First-principles data

At the HSE06 ΔSCF on r²SCAN+rVV10 geometries level, an N atom (in C2H9N2Si; bonded to 2 H and Si; accepting an H bond from O, donating an H bond to O) of the adsorbed product of the step O-SiH(NMe2)2* + NH3 → O-SiH(NH2)(NMe2)* + HNMe2 (earlier: SiH(NMe2)3 binds at O-H and loses NMe2 as HNMe2) on α-cristobalite SiO2(101) surface with 4.9 single silanol groups per nm² (surface coverage 0.61 nm⁻²) (remark: its lab check passed, but had no case like this; the product may have lower forms) shows a N 1s binding energy (referenced to the vacuum level of the adsorbate-free surface, calibrated to one measured line) of 404.83 eV.